Simulation summary

Nb₃W₂Al (space group P4/mmm, no. 123) by HSE => V/N 16.7 Å³/atom
Hg₂CdZnO₄ (space group I4̄2m, no. 121) by r²SCAN => ΔEf -0.80 eV/atom